Compound	Symmetry	System	Method	Remark	Result
FeNiB2	Pmc21	+2.25% biaxial strain in the (001) plane	revPBE	doubtful	mean density of states in a window of roughly ±0.2 eV centred on EF 0.168 states/eV per atom
Mo4S3	R-3m	on the lattice of Mo4Se3	r²SCAN+rVV10	-	mean density of states in a window of roughly ±0.2 eV centred on EF 0.532 states/eV per atom
VNiSi	F-43m	-	DFT-PBE	-	mean density of states in a window of roughly ±0.2 eV centred on EF 1.318 states/eV per atom; mean carrier speed at the Fermi energy 1.433 10⁵ m/s; spin polarisation near the Fermi level 79.16 %; maximum local spin moment 0.729 Bohr magnetons
LaAg2Mg	Fm-3m	-	DFT-r2SCAN	-	mean density of states in a window of roughly ±0.2 eV centred on EF 0.902 states/eV per atom; mean carrier speed at the Fermi energy 4.205 10⁵ m/s
InTiBi2O6	Amm2	-	AM05	-	mean density of states in a window of roughly ±0.2 eV centred on EF 0.329 states/eV per atom
Fe2CrHf	P4/mmm	-3.6% uniaxial strain along [001]	DFT-PBE	-	mean density of states in a window of roughly ±0.2 eV centred on EF 1.333 states/eV per atom; mean carrier speed at the Fermi energy 1.779 10⁵ m/s; E_strained − E_unstrained 12.40 meV per atom; σ (uniaxial, tension positive) -7.153 GPa
CoRh	P-6m2	-	DFT-PBE	-	mean density of states in a window of roughly ±0.2 eV centred on EF 1.042 states/eV per atom; mean carrier speed at the Fermi energy 3.721 10⁵ m/s; spin polarisation near the Fermi level -28.90 %; maximum local spin moment 2.022 Bohr magnetons
NbTaN2	P-6m2	-	PBE+rVV10L	-	mean density of states in a window of roughly ±0.2 eV centred on EF 0.192 states/eV per atom; mean carrier speed at the Fermi energy 4.334 10⁵ m/s